First-principles data

Task: estimate the rev-vdW-DF2 result for a bilayer of BiTeBr (Te-Bi-Br from the bottom) on BiTeBr (Br-Bi-Te from the bottom) midway between AcB CaB and AcB AbC stacking (sites lettered from the bottom, anions in capitals) (remark: not checked against measurements; sensitive to the choice of valence shells).
Answer: energy relative to AcB CaB stacking 26.43 meV per unit cell and interlayer distance between facing atomic planes 3.287 Å